Computed values

sX-LDA gives LiSrAs (010) in Pnma (11.2 Å film) (remark: doubtful: it includes the strain energy of another functional's geometry) a surface energy per unit area of 0.81 J m-2.
MACE-MPA-0 (machine-learned potential) gives CsNdS2 (11-20) in R-3m (6.3 Å film) a surface energy per unit area of 0.58 J m-2.
r2SCAN+D3(BJ) predicts that the (11-20) surface of TiNb2Ru3 in P-3m1 (8.8 Å film) has a surface energy per unit area of 2.55 J m-2.
r2SCAN+SOC predicts that Nb5Mo (110) in P4/mmm (4.6 Å film) has a surface energy per unit area of 2.39 J m-2.
EAM (force field) predicts that FePd3 (11-20) in R-3m (5.4 Å film) has a surface energy per unit area of 1.79 J m-2.
SevenNet-l3i5 (machine-learned potential) predicts that Sc2Zr3Zn2 (11-20) in R3m (9.5 Å film) has a surface energy per unit area of 0.84 J m-2.
MACE-MPA-0 (machine-learned potential) predicts that MgZn2S3 (100) in Cmc2_1 (17.4 Å film) has a surface energy per unit area of 0.35 J m-2.
r2SCAN predicts that the (001) surface of Sc6Ru5Sn in Immm (13.5 Å film) has a surface energy per unit area of 2.22 J m-2.
PBEsol predicts that ScNiSn (100) in Pnma (6.6 Å film) has a surface energy per unit area of 1.68 J m-2.
HSE06 gives the (11-20) surface of TaSn2 in P6222 (11.6 Å film) (remark: doubtful: it includes the strain energy of another functional's geometry) a surface energy per unit area of 1.28 J m-2.
r2SCAN predicts that Mn2IrAl (110) in F-43m (4.1 Å film) has a surface energy per unit area of 1.71 J m-2.
PET-OMat-S (machine-learned potential) gives the (11-20) surface of Sc2Pd3Sn2 in R3m (11.3 Å film) a surface energy per unit area of 1.07 J m-2.
LDA gives In2Al2PSb3 (010) in Cm (6.6 Å film) (remark: doubtful: it includes the strain energy of another functional's geometry) a surface energy per unit area of 0.67 J m-2.
HSE06 predicts that Au8Al (101) in I4/mmm (10.8 Å film) (remark: doubtful: it includes the strain energy of another functional's geometry) has a surface energy per unit area of 0.98 J m-2.
PET-OMAD-S (machine-learned potential) gives the (110) surface of CaPb in P4/mmm (20.1 Å film) a surface energy per unit area of 0.45 J m-2.
r2SCAN+rVV10 predicts that BaCaSi (100) in Pnma (8.4 Å film) has a surface energy per unit area of 1.03 J m-2.
SevenNet-0 (machine-learned potential) gives CaRhZn (010) in Pnma (8.7 Å film) a surface energy per unit area of 0.96 J m-2.
LDA gives Mo2PtC (10-10) in P-3m1 (10.0 Å film) (remark: doubtful: it includes the strain energy of another functional's geometry) a surface energy per unit area of 2.43 J m-2.
PBEsol predicts that IrIn3 (110) in Pnma (13.9 Å film) has a surface energy per unit area of 0.96 J m-2.
PBEsol gives 1T-palladium diselenide (11-20) (3.8 Å film) a surface energy per unit area of 0.60 J m-2.
r2SCAN predicts that SrCaAg3 (010) in Cmcm (13.9 Å film) has a surface energy per unit area of 0.56 J m-2.
PBEsol gives Cd6S5Te (100) in C2 (6.3 Å film) a surface energy per unit area of 0.44 J m-2.
r2SCAN gives Y6Rh5Ga (001) in Immm (21.7 Å film) a surface energy per unit area of 1.29 J m-2.
PBEsol gives the (010) surface of SiC in Amm2 (12.6 Å film) a surface energy per unit area of 2.36 J m-2. When SiC (hexagonal, P63mc) is measured, the mean surface energy is 3 J/m².
PBEsol gives Cu2SiTe3 (010) in Fdd2 (12.5 Å film) a surface energy per unit area of 0.40 J m-2.
WC gives lead(IV) sulfide (010) in Pnnm (10.5 Å film) (remark: doubtful: it includes the strain energy of another functional's geometry) a surface energy per unit area of 0.18 J m-2.
HSE06 predicts that Rb2MgHF3 (100) in Immm (10.1 Å film) has a surface energy per unit area of 0.34 J m-2.
r2SCAN predicts that Fe4Ni5 (010) in Immm (8.8 Å film) (remark: doubtful: a label or description may not fit the structure that was computed) has a surface energy per unit area of 2.58 J m-2.
r2SCAN+rVV10 gives Y5NiAu4 (101) in P4/mmm (6.9 Å film) a surface energy per unit area of 1.39 J m-2.
r2SCAN+SOC gives the (001) surface of SbP5 in P21/m (16.3 Å film) (remark: doubtful: it includes the strain energy of another functional's geometry) a surface energy per unit area of 0.37 J m-2.
HSE12 gives CaLa2O2 (101) in I4/mmm (12.0 Å film) (remark: doubtful: it includes the strain energy of another functional's geometry) a surface energy per unit area of 0.59 J m-2.
WC predicts that the (100) surface of PdZn3 in I4/mmm (9.2 Å film) (remark: doubtful: it includes the strain energy of another functional's geometry) has a surface energy per unit area of 1.47 J m-2.